formula & space group & method & volume per atom [Å3/atom] \\
\hline
CrNb$_7$ & I4/mmm & HSE06 hybrid DFT & 17.0 \\
Cd$_2$SrP$_2$ & P-3m1 & PBEsol+D3(BJ) & 22.4 \\